- rhombohedral PbCdSSe [R3m], neutral Se vacancy, 28-atom cell: HSE06@PBE computed largest gap near E_F 0.846 eV, computed energy gap between occupied and unoccupied states 0.352 eV